First-principles data

HSE06 predicts that Hf replacing Sn in rutile tin(IV) oxide (P42/mnm, #136) (neutral charge state) has a smallest eigenvalue of the on-site force-constant matrix of Hf of 17.4 eV/Å², an intermediate principal value of the onsite force-constant tensor Φ_ii of the hafnium atom of 22.3 eV/Å² and an on-site force constant of Hf along the stiffest direction of 29.4 eV/Å². PBEsol gives Hf replacing Ga in gallium mononitride (defect charge of +1) (remark: from a small supercell, whose images affect the defect strongly) a smallest eigenvalue of the on-site force-constant matrix of Hf of 26.6 eV/Å², an intermediate principal value of the onsite force-constant tensor Φ_ii of the hafnium atom of 30.8 eV/Å² and an on-site force constant of Hf along the stiffest direction of 30.8 eV/Å². PBEsol gives Hf replacing B in cubic boron monoarsenide (F-43m, #216) (net charge +1, off-centre Hf in the optimised geometry) (remark: from a small supercell, whose images affect the defect strongly) a smallest eigenvalue of the on-site force-constant matrix of Hf of 6.4 eV/Å², an intermediate principal value of the onsite force-constant tensor Φ_ii of the hafnium atom of 25.4 eV/Å² and an on-site force constant of Hf along the stiffest direction of 25.4 eV/Å². HSE06 gives Hf replacing Al in aluminium nitride (defect charge of +1) a smallest eigenvalue of the on-site force-constant matrix of Hf of 27.8 eV/Å², an intermediate principal value of the onsite force-constant tensor Φ_ii of the hafnium atom of 35.8 eV/Å² and an on-site force constant of Hf along the stiffest direction of 35.8 eV/Å². r2SCAN predicts that Hf replacing In in bixbyite diindium trioxide (Ia-3, #206) (indium site of C2 point symmetry, defect with charge +1 e) has a smallest eigenvalue of the on-site force-constant matrix of Hf of 22.4 eV/Å², an intermediate principal value of the onsite force-constant tensor Φ_ii of the hafnium atom of 23.5 eV/Å² and an on-site force constant of Hf along the stiffest direction of 23.9 eV/Å². r2SCAN predicts that Hf on Mg's site in MgO (Fm-3m) (charge +2) has an onsite force constant Φ_ii of the hafnium atom along any direction of 29.2 eV/Å². PBEsol predicts that Hf replacing Al in corundum (aluminum(III) oxide) (electrically neutral, paramagnetic with 1 unpaired e⁻) (remark: the force constants are rough; sensitive to a small gap between the defect's levels) has a smallest eigenvalue of the on-site force-constant matrix of Hf of 17.4 eV/Å², an intermediate principal value of the onsite force-constant tensor Φ_ii of the hafnium atom of 31.0 eV/Å² and an on-site force constant of Hf along the stiffest direction of 31.0 eV/Å². PBEsol predicts that a substitutional Hf dopant in elemental silicon (charge q = 0, with off-site relaxation of Hf) (remark: from a small supercell, whose images affect the defect strongly) has a smallest eigenvalue of the on-site force-constant matrix of Hf of 5.4 eV/Å², an intermediate principal value of the onsite force-constant tensor Φ_ii of the hafnium atom of 15.4 eV/Å² and an on-site force constant of Hf along the stiffest direction of 15.4 eV/Å².